Calculated properties

Formula; System; Functional; Remark; Change in the ferromagnetic slab's spin moment on coating [μB per molecule]
bare (0001)-oriented cobalt surface; ordered monolayer of the thiol C12H10S (R-SH → RS* + ½ H2, R = biphenyl-4-yl), packing density 3.17 molecules/nm², 1 per supercell; rev-vdW-DF2; "not checked against measurements; uncertain by about 0.2 μB"; -0.8
bare (111)-oriented nickel surface; ordered monolayer of the carboxylic acid C12H24O3 (R-COOH → RCOO* + ½ H2, R = 11-hydroxyundecyl), packing density 3.85 molecules/nm², 1 per supercell; optB88-vdW on rev-vdW-DF2 geometries; "not checked against measurements; uncertain by about 0.2 μB"; 0.1